First-principles data

individual Al adatom on Ta(110) at +3% (tensile) in-plane biaxial strain; transition-state theory on r2SCAN+rVV10 (remark: not checked against measurements); rate per path of hopping in the easiest direction (25 °C): 8400 s⁻¹; rate per path of hopping in the easiest direction (100 °C): 490000 s⁻¹; rate per path of hopping in the easiest direction (250 °C): 5e+07 s⁻¹; rate per path of hopping in the easiest direction (400 °C): 6.6e+08 s⁻¹
single In atom adsorbed on Cu(110); transition-state theory on RPBE with r2SCAN+rVV10's prefactor (remark: the same calculation in r2SCAN+rVV10 missed its lab check on barriers); rate per path of hopping in the easiest direction (25 °C): 3.4e+09 s⁻¹; rate per path of hopping in the easiest direction (100 °C): 1.1e+10 s⁻¹; rate per path of hopping in the easiest direction (250 °C): 4.6e+10 s⁻¹